Computed values

Calculations on Mg2TeS [No. 160] with r2SCAN+rVV10 yield a mean Bader charge (Mg) of 1.64 e, a mean Bader charge (Te) of -1.60 e and a mean Bader charge (S) of -1.69 e.